Computed values

amorphous In93Zn7 oxide / r2SCAN+rVV10 (remark: a learned potential made the glass; this method failed its lab check; its conductivities tend to be low) / Allen–Feldman κ at 600 K: 0.901 W/m-K
amorphous As5Se68Te27 / r2SCAN+rVV10 (remark: a learned potential made the glass; this method failed its lab check; its conductivities tend to be low) / Allen–Feldman κ at 100 K: 0.127 W/m-K / Allen–Feldman κ at 150 K: 0.132 W/m-K / Allen–Feldman κ at 200 K: 0.134 W/m-K / Allen–Feldman κ at 250 K: 0.135 W/m-K / Allen–Feldman κ at 400 K: 0.136 W/m-K / Allen–Feldman κ at 500 K: 0.136 W/m-K
melt-quenched amorphous germanium-antimony-selenium (24 at.% Ge, 40 at.% Sb and 36 at.% Se) / r2SCAN+rVV10 (remark: a learned potential made the glass; this method failed its lab check; its conductivities tend to be low) / Allen–Feldman κ at 600 K: 0.157 W/m-K
melt-quenched amorphous Si₃₅.₆Zr₁.₉O₃₇.₅N₂₅ / r2SCAN+rVV10 (remark: a learned potential made the glass; the cells have voids; this method failed its lab check; its conductivities tend to be low) / Allen–Feldman κ at 100 K: 0.402 W/m-K / Allen–Feldman κ at 150 K: 0.597 W/m-K / Allen–Feldman κ at 200 K: 0.739 W/m-K / Allen–Feldman κ at 250 K: 0.845 W/m-K / Allen–Feldman κ at 400 K: 1.04 W/m-K / Allen–Feldman κ at 500 K: 1.10 W/m-K
melt-quenched amorphous In-Ge-O (cation ratio In:Ge = 71:29) / r2SCAN+rVV10 (remark: a learned potential made the glass; this method failed its lab check; its conductivities tend to be low) / Allen–Feldman κ at 100 K: 0.415 W/m-K / Allen–Feldman κ at 150 K: 0.539 W/m-K / Allen–Feldman κ at 200 K: 0.621 W/m-K / Allen–Feldman κ at 250 K: 0.677 W/m-K / Allen–Feldman κ at 400 K: 0.762 W/m-K / Allen–Feldman κ at 500 K: 0.787 W/m-K
melt-quenched amorphous Y-Si-Al-O (cation ratio Y:Si:Al = 39:33:28) / r2SCAN+rVV10 (remark: a learned potential made the glass; this method failed its lab check; its conductivities tend to be low) / Allen–Feldman κ at 600 K: 0.985 W/m-K
melt-quenched amorphous Si₃₆.₁Al₄.₅O₂₀.₈N₃₈.₇ / r2SCAN+rVV10 (remark: a learned potential made the glass; this method failed its lab check; its conductivities tend to be low) / Allen–Feldman κ at 100 K: 0.486 W/m-K / Allen–Feldman κ at 150 K: 0.779 W/m-K / Allen–Feldman κ at 200 K: 1.00 W/m-K / Allen–Feldman κ at 250 K: 1.17 W/m-K / Allen–Feldman κ at 400 K: 1.47 W/m-K / Allen–Feldman κ at 500 K: 1.58 W/m-K
melt-quenched amorphous Al-Hf-Zr-La-O (cation ratio Al:Hf:Zr:La = 75:10:10:5) / r2SCAN+rVV10 (remark: a learned potential made the glass; this method failed its lab check; its conductivities tend to be low) / Allen–Feldman κ at 100 K: 0.434 W/m-K / Allen–Feldman κ at 150 K: 0.671 W/m-K / Allen–Feldman κ at 200 K: 0.856 W/m-K / Allen–Feldman κ at 250 K: 0.994 W/m-K / Allen–Feldman κ at 400 K: 1.23 W/m-K / Allen–Feldman κ at 500 K: 1.30 W/m-K